r2SCAN on HSE06 geometries predicts that Zr-site Y next to Zr-site Y (Y_{Zr}–Y_{Zr}) in monoclinic ZrO2 (P21/c) (charge -1, spin 1/2, about C1 symmetry, nucleus: Zr with 7 O at 2.06 to 2.24 Å, 2.12 Å from the atom with the most spin) (remark: this charge is never the stable one) has a ⁹¹Zr quadrupole coupling constant CQ of -14.9 MHz and a ∫(ρ↑ − ρ↓) dV over the atom's Voronoi cell of -0.018 electrons.

transition-state theory on PBEsol predicts that a single Au adatom on W(211) (remark: the same calculation in r2SCAN+rVV10 missed its lab check on barriers) has an adatom hop rate per path along the second-easiest diffusion direction at 25 °C of 280 s⁻¹, an adatom hop rate per path along the second-easiest diffusion direction at 100 °C of 22000 s⁻¹, an adatom hop rate per path along the second-easiest diffusion direction at 250 °C of 3.2e+06 s⁻¹ and an adatom hop rate per path along the second-easiest diffusion direction at 400 °C of 5e+07 s⁻¹.

rev-vdW-DF2 gives the reaction CH3OH* → CH3* + OH* on Rh(111) precovered with 1.9 (MeCp) per nm² (simulation cell of 1.57 nm² in the surface plane) a r(C···O) of the scissile bond in the transition structure of 1.96 angstrom, a ν‡ (magnitude of the imaginary frequency, fixed slab) of 596 cm-1, a net Bader charge on the adsorbate in the activated complex of -0.23 e and a zero-point vibrational energy correction to the forward reaction barrier of -0.10 eV.

PBEsol on rescaled r2SCAN geometries predicts that a free-standing 0.45 nm thick (101) film of Al3Hf (I4/mmm) (D022 structure, 5 atomic layers, both faces Al-terminated and cut 0.90 Å above the next Al layer) (remark: this method missed its lab check on elements' work functions) has a work function Φ of 4.02 eV.

HSE gives a near-interface Si dangling bond (back-bonds to 2 Si, 1 O) with its Si replaced by As, HfO2 on Si(001) (0.6 Å inside the Si from interface 2, where its bottom (001) surface meets HfO2) (remark: one site in one model; not checked against measurements) a passivation reaction energy (negative if exothermic) exchanging atoms with grey As and Si (Fermi level at mid-gap of Si) of -0.11 eV.

r²SCAN predicts that V_W on the Si-terminated C11b WSi2(112) surface (top atoms rearranged into the most stable geometry found in the bulk-terminated surface cell) (remark: this method missed its lab check on pure metals' adatoms; its lowest form is Si vacancy plus W vacancy plus Si adatom; a lower path may exist; may depend on the cell's size; this form of the face wouldn't be stable in equilibrium; may not be converged with the cell's size) has an Ea of diffusion ∥ [11-1], formation energy included, stoichiometric crystal at 300 °C of 5.84 eV and a diffusion activation energy Q = E_f + Em across [11-1], stoichiometric crystal at 300 °C of 5.78 eV.

PBEsol on HSE06 geometries gives B on N's site next to B on N's site in h-BN (P63/mmc) (at the measured lattice, charge +1, spin 1/2, about Cs symmetry, nucleus: N with 3 B at 1.33 to 1.44 Å, 2.73 Å from the atom with the most spin) an isotropic hyperfine parameter A_iso of ¹⁴N of 1.34 MHz, an axial part b of the ¹⁴N hyperfine interaction (A∥ = a_iso + 2b) of 4.77 MHz, a ¹⁴N nuclear quadrupole coupling constant of -1.26 MHz and a ∫(ρ↑ − ρ↓) dV over the atom's Voronoi cell of 0.087 electrons.

ωB97M-V/SMD//B3LYP-D4 gives the wet-etch reaction in which aqueous F⁻ breaks the Si-Si bond of silicon modeled as a SiH(SiH3)2-SiH3 cluster (4 additional explicit water molecules, 1 M etchant, associative mechanism) (remark: this method missed its lab check) a reactant-complex free energy at 25 °C, referenced to the free reactants of 24.0 kJ mol⁻¹, a Gibbs energy of activation Δ‡G for TS1 measured from the isolated reactants (formation of the Si-F bond, 25 °C) of 57.8 kJ mol⁻¹, a free energy of intermediate 1 (adduct) at 25 °C with respect to the separated reactants of 51.3 kJ mol⁻¹, a relative Gibbs energy ΔG of INT2 (bond cleaved, incoming group bound to the central atom, 25 °C, separated reactants as zero) of 98.9 kJ mol⁻¹, a G(Int3) − G(separated reactants) at 25 °C (Int3: bond cleaved, new group on the centre) of 103.6 kJ mol⁻¹ and a G_rel of the 4th TS (H transfer, 25 °C, zero at separated reactants) of 105.6 kJ mol⁻¹.

r2SCAN+rVV10 gives the removal of one surface atom as SiI4(g) on initially clean Si(111)-(2×2) adatom–rest-atom surface after adsorption of 10.4 I atoms per nm² (lateral cell area of 1.53 nm²) (remark: not checked against measurements; a rebuilt layer, which a real surface needn't reach; an upper bound) a removal energy at the easiest site found, with any ligands taken from the surface of 0.72 eV.

r²SCAN gives interstitial He diffusion in N1 W1 (Pm-3m) (highest-lying saddle configuration for diffusion in 3D, helium neighboured by 6 N, host nitrogen dislodged from lattice sites) a He Bader charge of -0.06 e and a Bader atomic volume of helium of 4.7 Å^3.

binary-encounter-Bethe (BEB) theory on Hartree-Fock orbitals with an ωB97M-V threshold gives gaseous GaH3(SMe2) (name: (dimethyl sulfide)trihydridogallium) (remark: this method missed its lab check) a maximum total electron-impact ionization cross section of 13.3 Å².

rev-vdW-DF2 gives Al(C2H5)3 on Al-terminated Al3Ta(110) with 7.2 Cl atoms per nm² preadsorbed (simulation cell of 1.4 nm² in the surface plane) (remark: the surface itself rearranges; the layer rearranges into a lower form than its reference; may include a further rebuilding of the surface) a q_ads (Bader) of 0.01 e, an adsorption-induced work function change of 0.20 eV and a top harmonic vibrational frequency of the adsorbed species of 2981 cm-1.

PBEsol on r2SCAN+rVV10 geometries gives SrZrO3 in the perovskite structure with 1 Ga and 1 F substituting for Zr and O, respectively, per 8 f.u. (zero-stress geometry in P1, lowest-energy atomic arrangement found, axes chosen so that apc ≤ bpc ≤ cpc) (remark: not checked against measurements) an average BEC of Sr along a of 2.50 e, a ⟨Z*bb⟩ of Sr of 2.51 e, a mean Born effective charge Z*cc of Sr of 2.49 e, an average BEC of Zr along a of 5.84 e, a ⟨Z*bb⟩ of Zr of 5.82 e and a mean Born effective charge Z*cc of Zr of 5.70 e.

r²SCAN predicts that Nb impurity at the Sigma 11 (113) symmetric tilt boundary about [1-10] in fcc Cu (Cu substitutional site, 2.2 Å off the boundary plane, 1 solute/0.85 nm²) (remark: this method missed its lab check) has a segregation energy ΔE_seg from a bulk Cu substitutional site (negative if bound) of -0.15 eV.

DD-r2SCAN predicts that Si on Al's site next to interstitial H in alpha-Al2O3 (R-3c) (net spin 1 μB at charge +1 and 0 μB at charge 0, in a metastable form at charge +1) (remark: one charge is never the lowest (negative U)) has a mass-weighted lattice relaxation ΔQ between the +1 and 0 charge states of 1.78 amu^½ Å and a largest single-atom relaxation between charge states +1 and 0 of 0.46 angstrom.

ωB97M-V//r2SCAN+rVV10 gives the ligand transfer F* + AlCl(CH3)2 → CH3* + AlFCl(CH3), which hands CH3 to a top Sc atom (originally bonded to 5 F; already with 2 CH3 in place of as many F) on fivefold site on the (100) surface of ScF3 (lateral cell area of 1.62 nm²) (remark: not checked against measurements) an adsorption energy of the unreacted molecule (negative = exothermic) of -2.47 eV.

GGA-PBEsol predicts that antimony substituted for silicon at the coincidence interface between silicon-terminated CoSi2(111) and titanium (0001) (0.86 nm² of interface per solute atom, supercell with 7:12 surface cells, rotation angle 10.9°, in-plane strains in Ti of -2.2% and -2.2%) (remark: the same calculation in r2SCAN missed its lab check; an idealized interface, with no sites tried inside the Ti; the partner has distorted; the fracture surfaces are metastable; the interface was relaxed in a higher electronic state; the conductor would break within itself first) has a Rice-Wang ΔW_sep per solute, solute retained on the cleaved Ti surface (< 0 embrittling) of -1.64 eV.

LAK on r2SCAN geometries predicts that an O atom (bonded to 2 In and 1 Zn; 3.52 Å from the defect) at interstitial H (charge -1; as H on metal; nearest metals Ga at 1.6 Å, In at 2.0 Å, In at 3.1 Å, In at 3.3 Å and In at 3.4 Å) in amorphous oxide with a metal composition of In:Ga:Zn = 4:1:1 (remark: such values missed their lab check; a learned potential made the glass; usually not the lowest form at this charge; includes a lasting rearrangement of the glass) has an oxygen-17 quadrupolar coupling C_Q of 4.87 MHz.

GGA-PBEsol gives a single CuInP2S6-type layer of CuInP2Se6 (+1% biaxial strain, nonpolar reference structure in the polar cell) (remark: not checked against measurements) a relative energy with respect to the polar structure of 82.76 meV per 10-atom cell.

DD-RSH-CAM predicts that I on P's site in InAl3P4 (P-43m) (an ordered alloy) (remark: this charge state isn't settled) has a dNN(I–Al) at q = +2 of 2.79 angstrom, a displacement of I from the lattice site in charge state +2 of 0.02 angstrom, a dNN(I–Al) at q = +1 of 2.77 angstrom, a displacement of I from the lattice site in charge state +1 of 0.04 angstrom, a dNN(I–Al) at q = 0 of 2.76 angstrom and a displacement of I from the lattice site in charge state 0 of 0.24 angstrom.

r2SCAN+rVV10 predicts that the reaction B-N + HBr → B-Br + H-N of one molecule with one B-N bond in amorphous Si28B24N54C8H10 cell representing SiBCN with 8 at.% H (for cleavage of one 1.47 Å bond chosen for its low final-state energy, with attack on B bound to 3 N and the leaving N bridging 3 B at 96° and 118° to the cleaved bond) (remark: the glass is a bond-switching model; this glass's gap and easiest reactions may be those of defects) has a ZPE(pre-reaction complex) − ZPE(free molecule) − ZPE(empty glass) of 0.04 eV.

r2SCAN+rVV10 predicts that the band of the O-H stretch of hydrogen-bonded OH bonded to Si (one mode per cell) at the reacting site after the step O-H* + O-HfBr3* → (O)2HfBr2* + HBr (earlier: HfBr4 binds at O-H and loses Br as HBr) on amorphous SiO2 surface with 4.1 OH groups per nm² (lateral cell size 1.5 nm²) (remark: such values missed their lab check in r2SCAN+rVV10; one small patch, and a learned potential made the glass; the product may have lower forms; rough for a hydrogen-bonded group) has a band position with Morse anharmonic correction of 3342 cm-1.

r2SCAN with a full core hole gives an O atom (of a hydroxyl; neighbours Zn at 2.02 Å (which has 4 O), Zn at 2.03 Å (4 O), Zn at 2.08 Å (4 O); H at 0.997 Å; 1.0 Å from the defect) at interstitial H (charge +1; as a hydroxyl; nearest metals Zn at 2.3 Å, Zn at 2.4 Å, Zn at 2.6 Å, In at 2.8 Å and Zn at 3.0 Å) in amorphous oxide with a metal composition of In:Ga:Zn = 5:1:3 (1 eV line broadening, absolute energy scale set by the measured peak of ZnO) (remark: not checked against measurements; a learned potential made the glass) a σ_peak (O K-edge absorption, 1st of 2 peaks) of 1.05 Mb and an O K-edge XANES peak height (absolute cross section, 2nd of 2 peaks) of 1.65 Mb.

r2SCAN+rVV10 predicts that the reaction Zn* + 2 F* + SiBr4(g) → ZnFBr(g) + SiFBr3(g) at the added Zn atom (originally bonded to 5 F) on ZnF2(110) with a single ZnF2 unit added (lateral cell area of 1.65 nm²) (remark: this method missed its lab check on which materials etch) has an overall reaction energy, normalised to the number of atoms removed of 1.17 eV.

TASK on r2SCAN geometries gives heavily doped InGaZnO4 (R3m) in which 1.4×10²¹ manganese atoms per cm³ replace 11.1% of the indium atoms (crystalline, separate Ga and Zn layers, periodic dopants (q = 0), undoped r2SCAN cell, w/o SOC) (remark: not checked against measurements) a doping-induced valence band edge shift (aligned at the host cores) of -0.002 eV, a spectral weight retained by the valence band edge of 97 %, a fraction of the valence band edge state on manganese of 0.2 %, an exchange splitting of the valence band maximum (minority minus majority spin) of -0.001 eV, a shift of the conduction band minimum on doping, referenced to the host atomic cores of 0.091 eV and a band-unfolding weight of the CBM state of 98 %.

DD-PBE0 on HSE06 geometries predicts that N on C's site next to S on C's site in C (Fd-3m) (charge +2, spin 1/2, about C3v symmetry, nucleus: C with 4 C at 1.52 to 1.55 Å, 2.3 Å from the atom with the most spin, mean of 3 alike) has an isotropic ¹³C hyperfine coupling constant of 8.54 MHz, a b(¹³C) (where A∥ = a + 2b) of 1.54 MHz and a ∫(ρ↑ − ρ↓) dV over the atom's Voronoi cell of 0.010 electrons.

DD-r2SCAN predicts that F on O's site next to a vacancy of In in bixbyite In2O3 (Ia-3) (on the In site with 6 O neighbours at a mean 2.19 Å, net spin 1 μB at charge -1 and 0 μB at charge -2) (remark: one charge is never the lowest (negative U); the host also self-traps holes; such barriers missed their lab check, and real ones can be far lower) has a hole capture barrier from Marcus theory (initial charge state -2) of 0.21 eV.

PBEsol on HSE06 geometries gives Al-site Hf next to Al-site Hf (Hf_{Al}–Hf_{Al}) in wurtzite AlN (charge +1, spin 1/2, about Cs symmetry, nucleus: Hf with 4 N at 2.03 to 2.08 Å, part of the defect and with the most spin, mean of 2 alike) a ∫(ρ↑ − ρ↓) dV over the atom's Voronoi cell of 0.256 electrons.

r²SCAN gives an O atom (bonded to 1 In and 2 Ga at 1.86 to 2.08 Å) in amorphous In-Ga-Zn oxide (In:Ga:Zn = 2:3:1) (defect-free, quenched sample 3) (remark: such values missed their lab check; a learned potential made the glass) an oxygen-17 quadrupolar coupling C_Q of 4.30 MHz and a quadrupolar asymmetry of 0.46.

ωB97X-D3(BJ) gives the Si(CH2)(CH3)3 + HF abstraction channel of the gas-phase F + Si(CH3)4 reaction an entropy change of the reaction at 298 K and 1 bar of 47.9 J/(mol K) and a ΔZPE_rxn of -11.9 kJ mol⁻¹.

rev-vdW-DF2 predicts that MoCl4* + Si* → MoCl3* + SiCl* on Mo(321) predosed to 5.4 Si per nm² (simulation cell of 1.11 nm² in the surface plane) (remark: this method missed its lab check on clean surfaces' barriers; it may split as it lands) has an activation barrier with respect to the separately adsorbed reactants of 0.38 eV.

r2SCAN+rVV10//rev-vdW-DF2 predicts that CH3CH2I* → CH3CHI* + H* on Ru(0001) with 1.9 chd per nm² (1.59 nm² cell, chd: 1,3-cyclohexadiene) (remark: the same calculation in rev-vdW-DF2 missed its lab check on clean surfaces' barriers; an adsorbed state may be short-lived; only an estimate, as no saddle converged; further bonds break past the saddle; the top lies below the separated reactants or products) has a reverse Ea relative to isolated adsorbed products of -0.88 eV.